Calculated properties

Within r2SCAN, hexagonal AgScSi [P$\bar{6}$2m] is found to have a theoretical VBM–CBM gap of 0.00 eV.
tetragonal Ga$_{4}$SiAs$_{2}$S [I$\bar{4}$2m] was studied in HSE06+D3, where its theoretical VBM–CBM gap equals 1.88 eV.
Within HSE06, cubic lithium tetrahydroborate (LiBH$_{4}$) [F$\bar{4}$3m] is found to have a theoretical VBM–CBM gap of 7.78 eV.
Within HSE06, CrB2O4F2 [Cm] is found to have a theoretical VBM–CBM gap of 3.09 eV.